Task: estimate the HSE06 + one-dimensional multiphonon theory result for B at the Be position in bromellite (BeO) (spin-polarized, total moment 0 μB at charge state -3 and 1 μB at charge state -4, not the lowest-energy structure but a metastable one at charge state -3) (remark: the same atoms are lower as another defect; an unsure charge correction; the repulsion is overstated; such values missed their lab check badly, and real capture can be far faster).
Answer: direct nonradiative multiphonon electron capture cross section at T = 300 K, initial charge state -3 3.1e-24 cm², direct nonradiative multiphonon electron capture cross section at T = 450 K, initial charge state -3 5.1e-23 cm², electron trapping coefficient at 300 K via direct multiphonon emission, trap charge state -3 prior to capture 4.7e-17 cm³/s and thermal activation energy of σ_n near 300 K, electron capture at q = -3 0.19 eV

Task: estimate the PBEsol (partly with r2SCAN force constants) + T-matrix result for Br at the O position in monoclinic Ga2O3 (threefold-coordinated O site with two octahedral Ga neighbors, +1 charge state) (remark: not checked against measurements; the defect's scattering is probably a little low; a charged defect's resonance can depend on the cell's size).
Answer: f_res,min from the phonon scattering phase shifts, sharp or broad resonance 2.3 THz

Task: estimate the r2SCAN + Landauer transport result for manganese at a Σ13 (431)[-111] symmetrical tilt grain boundary in body-centered cubic molybdenum (on Mo sites, solute coverage 0.99 atoms/nm²) (remark: this method missed its lab check on pure metals' clean boundaries; what a magnetic solute adds depends strongly on the functional; the functionals differ on the solute's moment; may not be converged).
Answer: spin-resolved specific resistance (spin up) 1.72 fΩ m² and specific resistance, ↓ spin channel only 1.66 fΩ m²

Q: What does r²SCAN give for an In atom (neighbours O at 2.00, 2.05, 2.07 and 2.08 Å; nearest metal Ga at 3.17 Å; 2.9 Å from the defect) at an O vacancy holding one H (charge 0; as H on metal; the missing O was bonded to 2 In and 1 Zn; nearest metals Zn at 1.9 Å, In at 1.9 Å, In at 2.9 Å, In at 2.9 Å and Ga at 3.2 Å) in amorphous indium gallium zinc oxide with an atomic ratio of In:Ga:Zn = 4:2:3 (remark: a learned potential made the glass; this form is never the stable one in HSE06)?
A: The s-orbital spin population in the atom's PAW sphere is -0.001 electrons, the p spin population ρ_p inside the atom's PAW sphere is -0.001 electrons and the d contribution to the atomic spin moment inside the PAW sphere is 0.000 electrons.